Computed values

We ran ωB97X-D3(BJ) on gaseous SnH2(OMe2)⁻ (doublet, in loosely held pieces, anion of: (dimethyl ether)dihydridotin) and found that its ZPE is 2.464 eV. When a free-standing 0.67 nm thick (111) film of iridium [Fm-3m] (thickness: 3 atomic layers, adsorbate: H (ordered, top side only), coverage: 7.8 atoms/nm²) is calculated with r2SCAN, the adsorbate height h_H measured from the film's topmost atom is 1.59 angstrom and the minimum distance between adsorbed H and its nearest Ir neighbor is 1.59 angstrom. We ran HSE06 ΔSCF on r2SCAN+rVV10 geometries on a C atom (in C3H10N, which has no bond to the surface; bonded to 3 H and C) of reacted HNEtMe (turned into C3H10N (with H from the slab, with no bond to the surface)) on amorphous SiO2 bearing 4.1 OH groups per square nanometer (coverage = 0.69/nm2) (remark: not checked against measurements; one small patch, and a learned potential made the glass; the surface is metastable, as it has a lower form; other products may be lower) and found that its core-level C 1s binding-energy shift (relative to C bonded to 3 H and C in gaseous HNEtMe) is 0.33 eV. When the aqueous oxidation of the Si-Si bond of Si(SiH3)(OH)2-SiH3 (a cluster model of silicon) by peracetic acid with HF (3 further explicit waters, etchant at 1 mol/L, its parts already together, multistep oxidation) is calculated with ωB97M-V/SMD//B3LYP-D4 (remark: this method missed its lab check), the ΔG_RC relative to isolated reactants (T = 25 °C) is 12.6 kJ mol⁻¹, the ΔG at 25 °C from the separated reactants to the first transition state (Si–O bond formation with hydrogen transfer) is 65.2 kJ mol⁻¹, the G_rel of the intermediate (adduct, 25 °C, separated reactants as reference) is 61.3 kJ mol⁻¹, the ΔG(isolated reactants → TS2) at 25 °C (Si-O formation, Si-Si and O-O cleavage and 3 H transfers in TS2) is 79.2 kJ mol⁻¹ and the Gibbs free energy change from the separated reactants to the product complex at 25 °C is -536.3 kJ mol⁻¹. When the reaction HF(g) → HF(surface, split or whole) on HF-treated MoO3(010) (alpha phase, bare before treatment, 3.1 molecules adsorbed per nm²) (1.29 nm² surface cell) is calculated with RPBE//r2SCAN+rVV10 (remark: not checked against measurements; the slab may be too thin), the mean energy of reaction for building up this coverage from zero is -0.13 eV and the mean ΔE_rxn from 1.5 nm⁻² up to this coverage is -0.26 eV. We ran r2SCAN on an O atom (bonded to 1 Ga and 2 Zn; 1.67 Å from the defect) at interstitial H (charge -1; as a hydroxyl; nearest metals Zn at 2.4 Å, Ga at 2.5 Å, Ga at 2.7 Å, Zn at 2.9 Å and Zn at 2.9 Å) in a-InGaZnO4 (remark: such values missed their lab check; a learned potential made the glass; it may ionize in a larger cell; metals trap two of the electrons, and in HSE06 such forms are almost never as stable as charge +1) and found that its ¹⁷O C_Q is 3.98 MHz and its asymmetry η_Q of the quadrupole coupling tensor is 0.79. When an ordered monolayer of the alkene C8H8 (Si-H* + R-CH=CH2 → Si-CH2CH2R*, R = phenyl) on Si(111), with one H on each top Si atom (3.91 molecules per nm², 2 per cell) is calculated with rev-vdW-DF2 (remark: this kind of calculation missed its lab check), the film thickness from the topmost atom of the uncoated substrate to the topmost atom of the monolayer, ignoring hydrogen is 6.8 angstrom. When the gas-phase dissociative ionization e⁻ + AlMe3(NHMe2) → AlMe2(NHMe2)⁺ + CH3 + 2 e⁻ is calculated with CCSD(T)//ωB97X-D3(BJ) (remark: not checked against measurements), the thermochemical threshold E_th(0 K) is 8.42 eV. We ran r2SCAN on β-yttrium trialuminide [R-3m] and found that its a (hexagonal axes) is 6.200 angstrom and its cell dimension c referred to hexagonal axes is 20.994 angstrom. When gaseous InFI (name: fluoroiodoindium) is calculated with ωB97M-V//ωB97X-D3(BJ), the weight of In-centered 5s orbitals in the relaxed anion's excess-electron orbital is 39 %, the weight of I-centered 5p orbitals in the relaxed anion's excess-electron orbital is 37 %, the weight of In-centered 5p orbitals in the relaxed anion's excess-electron orbital is 14 %, the weight of F-centered 2p orbitals in the relaxed anion's excess-electron orbital is 7 % and the root-mean-square (RMS) radius of the orbital occupied by the extra electron in the geometry-optimized anion is 2.4 angstrom. When the loss of H⁺ from the C3H8NO2⁺ cation to give neutral C3H7NO2 in water (ligand, in any protonation state: β-alaninate) is calculated with PBE0-D3(BJ)/SMD//B3LYP-D4 with 12 explicit outer waters (remark: the method's mean absolute error on like measurements is 1.6 log units), the acid dissociation constant (pKa) at 25 °C is 1.0. We ran PBEsol on tetragonal (P42/nmc) Hf0.5Zr0.5O2 with Y on 6.25% of the cation sites, Ti on 3.12% of the cation sites and compensating vacancies on 1.56% of the O sites (stress-free, one quasi-random Zr15Hf14Y2TiO63 cell) (remark: the same calculation in r2SCAN+rVV10 missed its lab check) and found that its mean static dielectric constant at fixed strain is 41.1, its lowest principal low-frequency permittivity at constant strain, electronic plus ionic is 22.9, its intermediate principal clamped static permittivity ε^S is 48.5 and its highest principal component of the static clamped-strain permittivity is 51.7. When an O atom (neighbours In at 2.08 Å (which has 5 O), In at 2.11 Å (5 O), In at 2.11 Å (6 O)) in amorphous oxide with a metal composition of In:Ga:Zn = 2:1:2 (pristine structure from quench run 2, 1 eV line broadening, absolute energy scale set by the measured peak of ZnO) is calculated with r2SCAN with a full core hole (remark: such values missed their lab check; a learned potential made the glass), the O K-edge XANES onset energy at σ = 0.25 Mb is 531.23 eV, the centre of gravity of the oxygen K-edge X-ray absorption spectrum over 528–548 eV is 538.24 eV, the position of the 1st of 2 absorption peaks at the O K edge is 533.2 eV and the O K-edge XAS peak position (peak 2 of 2) is 539.8 eV. We ran LAK on r2SCAN geometries on a Ga atom (bonded to 4 O at 1.81 to 1.89 Å) in amorphous In-Ga oxide (In:Ga = 1:1) (defect-free, quenched sample 3) (remark: such values missed their lab check; a learned potential made the glass) and found that its ⁷¹Ga quadrupole coupling C_Q (eQV_zz/h) is -21.3 MHz. We ran r2SCAN on a near-interface Si dangling bond with three Si neighbours in Al:HfO2/SiO2/Si(001) (0.7 Å inside the Si from interface 1, where its top (001) surface meets SiO2) (remark: one site in one model; the same calculation in HSE06 failed its lab check) and found that its effective electron correlation energy, U_eff, of the defect in charge state 0 is 0.75 eV. When the reaction Mo(PhEt)2* + O* → Mo(cyclo[C(CHCH3)CHCHCHCHCH])(PhEt)* + OH* on Mo(110) (PhEt: ethylbenzene) is calculated with rev-vdW-DF2 (remark: this method missed its lab check), the activation energy relative to the separately adsorbed reactants is 1.31 eV. We ran HSE06 on C_S point defect in suspended monolayer 1T-HfS2 (remark: the same atoms are lower as another defect; a lower bound, as the guest's own compounds aren't counted; not checked against measurements) and found that its neutral-defect formation energy (hafnium-rich, C from graphite) is 2.67 eV and its neutral-defect formation energy (sulfur-rich, C from graphite) is 5.33 eV. We ran ωB97M-V/SMD//B3LYP-D4 on the aqueous oxidation of the Si-Si bond of Si(SiH3)F2-SiH3 (a cluster model of silicon) by H2O2 with F⁻ (stepwise oxidation by 1 molar preassociated etchant with 3 added explicit waters) (remark: this method missed its lab check) and found that its free energy of activation ΔG_act (25 °C, max. rise from reactants or any prior minimum, even off-path) is 54.5 kJ mol⁻¹ and its common logarithm of the transition-state theory (TST) rate per bond per second with 1 molar pre-associated etchant at 25 °C is 3.2. We ran optB88-vdW//rev-vdW-DF2 on the reaction HCOOH* → CHOH* + O* on Ru(0001) precovered with 9.8 CO per nm² (1.02 nm² cell) (remark: the same calculation in rev-vdW-DF2 missed its lab check on clean surfaces' barriers; any barrier to entering the layer is left out) and found that its energy of the activated complex relative to the reactant in the gas phase is 0.28 eV. When a Ga atom (bonded to 4 O; 3.96 Å from the defect) at an O vacancy holding one H (charge +1; as H on metal; the missing O was bonded to 1 Ga and 3 Zn; nearest metals Zn at 1.7 Å, Zn at 1.9 Å, Zn at 2.1 Å, Ga at 2.7 Å and In at 3.5 Å) in amorphous oxide with a metal composition of In:Ga:Zn = 1:2:1 is calculated with r2SCAN (remark: not checked against measurements; a learned potential made the glass; without the cell's charged background, about 0.2 eV higher per unit of positive charge; with the core hole its sign may differ), the initial-state gallium 1s core-electron binding energy minus its mean value in the film without defects is -0.13 eV and the change in the atom's initial-state Ga 1s binding energy on introducing the defect is -0.10 eV. We ran scalar-relativistic ωB97M-V on an isolated pair of neutral Ca and Tl atoms (lowest electronic state found, relative to the separate atoms) (remark: not checked against measurements; lacks spin-orbit coupling, which matters here) and found that its pair potential V(r) at r = 2.8 Å is -0.007 eV. When an m-ZrO2 (001) slab in vacuum (P21/c, 6 cation layers) (each surface carrying 2 added NH3 per 27 Å²) is calculated with one-shot HSE06 on r2SCAN+rVV10 orbitals and geometries (remark: not checked against measurements; sensitive to the arrangement of H; the k-mesh can miss a band edge), the χ (bulk CBM, two-surface average) is 0.08 eV. When Mg_6 on single-layer WSe2 (best structure from the search, no reaction with the substrate) is calculated with r2SCAN+rVV10 (remark: this method missed its lab check; rests on an intact structure that is metastable against reacting with the surface), the average adatom–adatom binding energy per atom of the cluster, isolated-adatom reference (positive = attractive) is 0.50 eV, the detachment energy of one atom to an isolated adatom is 0.69 eV, the formation energy per atom relative to the bulk metal is 1.05 eV, the E_b = (E_slab + n E_atom − E_cluster/slab)/n is 0.76 eV, the energy required to break up into separate 4- and 2-atom clusters on the surface is 1.07 eV and the energy required to break up into separate 3- and 3-atom clusters on the surface is 0.85 eV. We ran transition-state theory on rev-vdW-DF2//r2SCAN+rVV10 on (2,4-dimethylpentadienyl)(ethylcyclopentadienyl)ruthenium adsorbed on β-Si3N4(0001) surface terminated with 6.0 OH nm⁻² and 6.0 NH nm⁻² (at a gas pressure of 10 Pa, in a 1.50 nm² simulation cell) (remark: not checked against measurements; the slab has a lower form) and found that its lg θ_eq for molecular adsorption at 250 °C, with no reactions considered is -6.7. When the aqueous cleavage of the Ti-O bond of Ti(OH)2F-OTi(OH)3 (a cluster model of TiO2) by acid hydrolysis with H3O⁺ (3 further explicit waters, etchant at 1 mol/L, hydrolysis) is calculated with ωB97M-V/SMD//B3LYP-D4 (remark: this method missed its lab check; the metal has fewer neighbors than in many solids, so may react far more easily than its film; the metal may hold too few waters; ωB97M-V's barriers on metals are below measured ones; forms with a further bridge, which can be much lower, were left out), the ΔG‡ component at 25 °C from the electronic energy in vacuum is -92.6 kJ mol⁻¹, the continuum solvation contribution to the Gibbs energy of activation at 25 °C is 49.0 kJ mol⁻¹, the zero-point energy contribution to the Gibbs free energy of activation at 25 °C is 13.1 kJ mol⁻¹, the thermal enthalpy term in the activation free energy at 25 °C is -7.1 kJ mol⁻¹ and the entropic contribution (−TΔS‡) to the Gibbs free energy of activation at 25 °C is 70.5 kJ mol⁻¹. When a Te-for-O substitution (Te(O)) in monoclinic hafnium oxide [P21/c] (O site surrounded by 3 Hf atoms averaging 2.08 Å away, m_tot(q = +1) = 1 μB, m_tot(q = 0) = 0 μB) is calculated with HSE06 (remark: it has rearranged away from the named sites; one charge is never the lowest (negative U); such values missed their lab check), the lattice relaxation energy in charge state +1, starting from the relaxed structure of charge state 0 is 0.98 eV, the Huang–Rhys factor for lattice relaxation after the charge-state change 0 → +1, evaluated in charge state +1 is 35, the ħω_eff, charge state q = +1, along the +1/0 configuration coordinate is 22 meV, the lattice relaxation energy in charge state 0, starting from the relaxed structure of charge state +1 is 1.12 eV, the Huang–Rhys factor for lattice relaxation after the charge-state change +1 → 0, evaluated in charge state 0 is 40 and the ħω_eff, charge state q = 0, along the +1/0 configuration coordinate is 23 meV. We ran transition-state theory on optB88-vdW//r2SCAN+rVV10 on tetrakis(dimethylamido)hafnium adsorbed on a full inhibitor layer of aniline (bound by aniline + OH* → C6H6N* + H2O; 3.8 per nm²), less one molecule per cell, on disordered RuO2/Ru(0001) with 3.8 OH nm⁻², a stand-in for ruthenium's native oxide (at a gas pressure of 10 Pa, in a 1.57 nm² simulation cell) (remark: not checked against measurements; its electronic state is in doubt; one patch of a glass that a learned potential made; with estimated vibrations) and found that its lg θ_eq for molecular adsorption at 250 °C, with no reactions considered is -3.8. We ran scalar-relativistic CCSD(T) on an isolated neutral Sc–Rh atom pair (lowest-energy electronic solution found, head-on encounter, energy as E_CM) (remark: not checked against measurements) and found that its distance of closest approach r_0 at E = 1 eV is 1.536 angstrom, its distance of closest approach r_0 at E = 3 eV is 1.491 angstrom, its distance of closest approach r_0 at E = 10 eV is 1.385 angstrom, its distance of closest approach r_0 at E = 30 eV is 1.228 angstrom, its distance of closest approach r_0 at E = 100 eV is 1.007 angstrom and its distance of closest approach r_0 at E = 300 eV is 0.801 angstrom. When a Mo interstitial (Mo(i)) in zinc-blende aluminum antimonide is calculated with r2SCAN+rVV10, the nearest-neighbor Mo-Al distance (charge state +2) is 2.67 angstrom and the nearest-neighbor Mo-Al distance (charge state +1) is 2.63 angstrom. When Si adatom on free-standing monolayer 2H-MoS2 is calculated with r2SCAN+rVV10 (remark: such values missed their lab check), the trap level E_t − E_v (+2/+1) is 0.19 eV, the trap depth E_c − E_t (+2/+1) is 1.58 eV, the (+2/+1) transition level referenced to vacuum is -5.97 eV, the trap level E_t − E_v (+1/0) is 0.93 eV, the trap depth E_c − E_t (+1/0) is 0.84 eV and the (+1/0) transition level referenced to vacuum is -5.23 eV. We ran ωB97X-D3(BJ) on gaseous GeMeF3⁻ (doublet, anion of: trifluoro(methyl)germane) and found that its Ge Hirshfeld charge is 0.26 e, its q_Hirshfeld(CH₃) is -0.19 e, its min. signed Hirshfeld charge on one F atom is -0.37 e, its most positive stockholder (Hirshfeld) charge of any F atom is -0.32 e, its Ge Hirshfeld spin population is 0.63 and its Hirshfeld spin population on CH₃ is 0.09. When C4H4NO2⁻ binding to [Cu(H2O)4]⁺ in water to give [Cu(C4H4NO2)(H2O)] with release of 3 H2O (ligand, in any protonation state: succinimidate) is calculated with PBE0-D3(BJ)/SMD//B3LYP-D4 with 12 explicit outer waters (remark: the same calculation in ωB97M-V/SMD missed its lab check; the method's mean absolute error on like measurements is 2.2 log units; a structure keeps a stray imaginary mode), the log10 of the complex formation constant at 25 °C is 10.6.